DFT results

## C16H16O5 [P21]
r2SCAN+rVV10 shifted to the HSE06 gap results
refractive index at 589 nm for light polarized at 30° to a: 1.72
refractive index for 589 nm light polarised parallel to the b-axis: 1.72
refractive index at 589 nm at 30° to the c axis: 1.97

## Nd(IO3)3 [P2_1/c, #14]
r2SCAN shifted to the HSE06 gap results
refractive index for 589 nm light polarised parallel to the b-axis: 2.01
refractive index at 589 nm at 5° to the c axis: 2.05
refractive index at 589 nm nearly normal to the bc plane: 2.12

## C15H11ClN4 [P-1, #2]
r2SCAN+rVV10 shifted to the HSE06 gap results
refractive index at 589 nm for light polarized at 15° to b: 1.60
refractive index at 589 nm for light polarized at 28° to a: 2.03
refractive index at 589 nm at 30° to the c axis: 2.89

## Ca2Bi2O7 [Imma]
r2SCAN shifted to the HSE06 gap results
refractive index for 589 nm light polarised parallel to the a-axis: 2.38
refractive index for 589 nm light polarised parallel to the b-axis: 2.31
RI at 589 nm (along c): 2.30

## MgBeS2 [Cm, #8]
r2SCAN shifted to the HSE06 gap results
refractive index at 589 nm for light polarized at 19° to a: 2.15
refractive index for 589 nm light polarised parallel to the b-axis: 2.15
refractive index at 589 nm at 10° to the c axis: 2.16

## C14H13F3O5 [P-1, #2]
r2SCAN+rVV10 shifted to the HSE06 gap results
refractive index at 589 nm at 36° to the c axis: 1.57
refractive index at 589 nm for light polarized at 33° to a: 1.72
refractive index at 589 nm for light polarized at 9° to b: 1.75

## Sr8Sb4OF2 [I4/mmm]
r2SCAN+rVV10 shifted to the HSE06 gap results
ordinary refractive index at 589 nm: 3.07
RI at 589 nm (along c): 2.98

## Tl2AcScTe4 [P2/m, #10]
r2SCAN+rVV10 shifted to the HSE06 gap results
refractive index for 589 nm light polarised parallel to the b-axis: 3.65
refractive index at 589 nm for light polarized at 33° to a: 3.65
refractive index at 589 nm at 15° to the c axis: 3.82

## FrLi(NH2)2 [P6_222, #180]
r2SCAN shifted to the HSE06 gap results
ordinary refractive index at 589 nm: 1.75
RI at 589 nm (along c): 1.80

## RbClO3 [R3m, #160]
r2SCAN shifted to the HSE06 gap results
ordinary refractive index at 589 nm: 1.68
RI at 589 nm (along c): 1.51
experiment: refractive index 1.572 (at 589 nm, in the basal plane), refractive index 1.484 (at 589 nm, along c)

## LiSnO(AsO4) [C2/c]
r2SCAN shifted to the HSE06 gap results
refractive index at 589 nm nearly normal to the bc plane: 1.73
refractive index for 589 nm light polarised parallel to the b-axis: 1.78
refractive index at 589 nm at 3° to the c axis: 1.78

## CsMnSb [P4/nmm, #129]
r2SCAN+rVV10 shifted to the HSE06 gap results
ordinary refractive index at 589 nm: 3.79
RI at 589 nm (along c): 3.26

## fergusonite ErNbO4
r2SCAN shifted to the HSE06 gap results
refractive index for 589 nm light polarised parallel to the b-axis: 2.09
refractive index at 589 nm nearly normal to the bc plane: 2.13
refractive index at 589 nm at 8° to the c axis: 2.22

## Cs2Cu2PdBr6 [C2/m, #12]
r2SCAN+rVV10 shifted to the HSE06 gap results
refractive index at 589 nm for light polarized at 5° to a: 1.95
refractive index for 589 nm light polarised parallel to the b-axis: 3.60
refractive index at 589 nm nearly normal to the ab plane: 3.01

## K2U3SnS8 [R3m]
r2SCAN+rVV10 shifted to the HSE06 gap results
ordinary refractive index at 589 nm: 3.24
RI at 589 nm (along c): 2.13

## YZr3F15 [C2/c, #15]
r2SCAN shifted to the HSE06 gap results
refractive index at 589 nm at 30° to the c axis: 1.55
refractive index for 589 nm light polarised parallel to the b-axis: 1.56
refractive index at 589 nm for light polarized at 46° to a: 1.57